First-principles data

According to hybrid DFT (HSE06), P vacancy near the interface of coherently strained In₀.₅Ga₀.₅P on GaAs(001) (6.3 angstroms inside the In₀.₅Ga₀.₅P from interface 1, at a site with 2 Ga and 2 In bonds) (remark: one site in one model; one charge is only metastable; includes a wider rearrangement of the stack; this method missed its lab check) has an ε(-2/-3) − E_VBM, In₀.₅Ga₀.₅P of 1.69 eV and an Ec − E(-2/-3), In₀.₅Ga₀.₅P of 0.07 eV.